compound; space group; system; theory; remark; result
amorphous ternary oxide containing indium and zinc in a mole ratio of 1 to 2; -; "O atom (bonded to 3 In and 1 Zn; 2.37 Å from the defect) at an O vacancy holding two H (charge 0; as two H on metals; the missing O was bonded to 4 In; nearest metals In at 2.3 Å, In at 2.6 Å, In at 2.6 Å, In at 2.8 Å and Zn at 3.0 Å)"; r2SCAN; "such values missed their lab check; a learned potential made the glass"; "¹⁷O NMR quadrupolar coupling parameter C_Q 2.92 MHz; quadrupole asymmetry parameter η 0.28"
zinc-blende GeSi; F-43m; Ir on Si's site; HSE06; -; ZPL (e⁻ capture at q = +1) 0.67 eV
reaction Rh(CH3CH(CH2)CH3)Cl2* → Rh(CH3C(CH2)CH3)Cl2* + H* on Al/Rh-terminated RhAl(110); -; -; rev-vdW-DF2; "the saddle is mainly another motion than the bond's breaking; further bonds break past the saddle"; "C-H bond length in the transition state (breaking bond) 1.18 angstrom; abs(ν_imag) at the TS, rigid slab 65 1/cm; net QTAIM charge on the adsorbate in the transition state -1.40 e; ΔE_ZPE‡ for the forward reaction -0.07 eV"
monoclinic hafnium oxide; -; Ni interstitial (Ni_{i}); DD-RSH-CAM; -; "shortest Ni–O bond length, q = +4 1.82 angstrom; shortest Ni–O bond length, q = +2 1.93 angstrom; shortest Ni–O bond length, q = +1 1.97 angstrom; shortest Ni–O bond length, q = 0 1.92 angstrom"
an N vacancy near the interface of pseudomorphic Al0.5Ga0.5N on GaN(0001); -; 1.0 Å into the Al0.5Ga0.5N from interface 1, the Ga face, (0001), of GaN against Al0.5Ga0.5N, at a site bonded to 1 Al + 3 Ga; r2SCAN; "one site in one model; shallow levels aren't counted"; stable charge from the valence band maximum to the conduction band minimum of GaN 1 e
molybdenum (Mo); Im-3m; freestanding (111) thin film (t = 0.73 nm), slab of 8 atomic layers, ordered H adlayer (5.8 atoms/nm²) on the top surface; RPBE on rescaled r²SCAN geometries; not checked against measurements; hydrogen adsorption energy ΔE_ads per adatom (referenced to ½ H2, negative if favorable, without zero-point correction) -0.63 eV
surface reaction HI(ads) → H(ads) + I(ads) on Al/Ir-terminated IrAl(110); -; -; r²SCAN+rVV10//rev-vdW-DF2; "the same calculation in rev-vdW-DF2 missed its lab check; the saddle is mainly another motion than the bond's breaking"; "activation barrier relative to the adsorbed reactant 0.01 eV; TS energy vs. gas-phase reactant -0.74 eV"
bare (0001)-oriented ruthenium surface; -; "surface Ru atom (bonded to 9 Ru, and to F of the adsorbate; level with the adsorbate-free surface's top heavy atom; one of 8 alike) beside reacted NF3 (split into N (on Ru) and 3 × F (on Ru)), coverage 0.99 × 10¹⁴ cm⁻²"; r²SCAN+rVV10; other products may be lower; "shortest Ru–Ru bond length 2.56 angstrom; length of the longest ruthenium–ruthenium bond 2.77 angstrom; r(Ru_surf–F_ads) 2.25 angstrom"
silicon (Si); -; Ga–C complex (Ga_{Si}–C_{Si}), charge -1, atom: C with 3 Si at 1.97 Å and 1 Ga at 2.15 Å, part of the defect; PBEsol ΔSCF on r²SCAN geometries; "such values missed their lab check; one k-point can split like atoms by about 0.3 eV"; C 1s core-level binding energy shift relative to substitutional C on the Si site in charge state 0 -0.76 eV
bare (0001)-oriented cobalt surface; -; ordered monolayer of the alcohol C4H10O (R-OH → RO* + ½ H2, R = butyl), molecular coverage 4.76 nm⁻², 1 per periodic cell; r²SCAN+rVV10 on rev-vdW-DF2 geometries; "this kind of calculation missed its lab check; such changes were mostly too negative"; work function difference (coated minus uncoated) -2.13 eV
amorphous SiBCN with 8% H (modelled as Si28B24N54C8H10); -; reaction B-N + H2 → B-H + H-N of one molecule with one B-N bond, at one 1.44 Å bond picked for a low product, with the attacked B bonded to 2 N and 1 C, and the leaving N to 1 H and 2 B at angles of 104° and 114° to the bond, at the transition state; r²SCAN+rVV10; "the glass is a bond-switching model; a higher saddle may lie on the way"; "imag. freq. (rest of host fixed) 1197 1/cm; distance between the attacked B and the leaving N 1.66 angstrom; B(attacked)–H(attacking, from the molecule) distance 1.36 angstrom; attacking hydrogen–transferred hydrogen separation 0.96 angstrom; distance of the transferred hydrogen atom from the leaving nitrogen atom 1.44 angstrom"
calcium monosilicide (CaSi); Cmcm; random distribution of silicon vacancies, 6.2 defects per 100 lattice sites, i.e. 12% of the Si sublattice; PBEsol; -; g(EF), electronic density of states per atom at the Fermi level 0.47 states/(eV atom)
amorphous 2:2:1 indium-gallium-zinc oxide; -; "O atom (bonded to 3 In and 1 Ga; 3.92 Å from the defect) at interstitial H (charge +1; as a hydroxyl; nearest metals Zn at 2.4 Å, Zn at 2.4 Å, In at 2.7 Å, In at 3.4 Å and Ga at 3.5 Å)"; LAK on r²SCAN geometries; "such values missed their lab check; a learned potential made the glass"; ¹⁷O NMR quadrupolar coupling parameter C_Q 1.96 MHz
gas-phase dissociative electron attachment e⁻ + Si2H5(NiPr2) → SiH3SiH2NCH(CH3)2 + iPr⁻; -; parent molecule: (diisopropylamino)disilane; CCSD(T)//ωB97X-D3(BJ); not checked against measurements; minimum energy thermochemically required for the reaction at 0 K 3.72 eV
OH-terminated amorphous SiO2 (4.1 OH nm⁻²); -; "N atom (in a molecule with no bond to the surface; bonded to 2 N; accepting an H bond from O) of intact adsorbed benzotriazole, coverage 0.69 × 10¹⁴ cm⁻²"; HSE06 ΔSCF on r²SCAN+rVV10 geometries; "its lab check passed, but had no case like this; one small patch, and a learned potential made the glass; the surface is metastable, as it has a lower form"; EB(N 1s) (adsorbate-free surface E_vac = 0, calibrated to one experimental line) 406.49 eV
polar orthorhombic (space group No. 29) ZrO2 co-substituted with La (6.25% of cation sites) and Ce (3.12% of cation sites) plus compensating O-site vacancies (1.56% of O sites); -; zero external stress, single Zr29La2CeO63 SQS cell, concerted ferroelectric switching via tetragonal geometry; r²SCAN+rVV10; -; "anion switching displacement relative to the cations (mean) 0.497 angstrom; path-averaged dynamical charge of the anion -1.97 e"